DFT results

Compound	Space group	Functional	Result
B₄F₂Nd₄O₁₁	C2/c	r2SCAN meta-GGA	electron effective mass m* along a direction tilted 22° from the reciprocal axis a* 1.8 m_0; electron effective mass along b 4.6 m_0; electron effective mass me* at 22° from c 4.8 m_0
La₂MgO₆Ru	R-3	r2SCAN meta-GGA	electron mass m* in the basal (ab) plane 4.6 m_0; effective mass of electrons along the crystallographic c axis 2.8 m_0